Calculated properties

* gas-phase reaction Ru(EtCp)(dmpd) → Ru(dmpd) + EtCp, dmpd: 2,4-dimethylpentadienyl: CCSD(T)//PBE0-D3(BJ) (remark: not checked against measurements) ΔH_298K of reaction 540.9 kJ/mol
* gas-phase reaction CH3C(CH2)CCH → CH2CCCH + CH3: CCSD(T)//PBE0-D3(BJ) ΔH_298K of reaction 384.5 kJ/mol
* gas-phase reaction WO2(OiPr)2 → WO2H(OiPr) + Me2CO: CCSD(T)//PBE0-D3(BJ) (remark: not checked against measurements) ΔH_298K for the reaction 172.3 kJ/mol
* gas-phase reaction Sn(OMe)4 + H2O → Sn(OH)(OMe)3 + MeOH: PBE0-D3(BJ) (remark: not checked against measurements) ΔH_298K for the reaction -2.3 kJ/mol, ΔS of reaction at T = 298 K and p = 1 bar 27 J/(mol K)
* gas-phase reaction GaH2(NiPr2) → GaH + HNiPr2: ωB97M(2)//PBE0-D3(BJ) (remark: not checked against measurements) ΔH_298K for the reaction 113.1 kJ/mol
* formation of SiH(CH3)2(N(CH3)2) and CH3SiH2SiH3 by gas-phase ligand metathesis of Si(CH3)3(N(CH3)2) with Si2H6: PW6B95-D3(BJ)//ωB97X-D3(BJ) (remark: not checked against measurements) 298 K reaction enthalpy 6.4 kJ/mol
* gas-phase reaction IrCp(CO)2 → Ir(CO)2 + Cp: ωB97M-V//PBE0-D3(BJ) (remark: not checked against measurements; spin-orbit coupling is treated only roughly) ΔH_298K of reaction 385.6 kJ/mol
* gas-phase reaction V(iPr)4 → VH(iPr)3 + propene: ωB97M-V//PBE0-D3(BJ) (remark: not checked against measurements) ΔH_298K for the reaction 109.7 kJ/mol, ΔrG (298 K, 1 bar) 59 kJ/mol, ΔrG (500 K, 1 bar) 23 kJ/mol, ΔrG (700 K, 1 bar) -14 kJ/mol